Computed values

GGA-PBEsol run on Al2CCr5N2 (space group R-3m, #166) (remark: not the ground state) finished: formation energy = -0.35 eV per atom
WC run on Li2PbGeS3Se (space group Cm) finished: mean electron effective mass = 0.37 electron masses
r²SCAN run on Si2W (space group Pnma, #62) finished: longest distance from Si to its first shell of neighbours = 2.953 Å
vdW-DF2 run on Fe3Ta2V (space group R-3m, #166) finished: volume = 14.1 Å³ per atom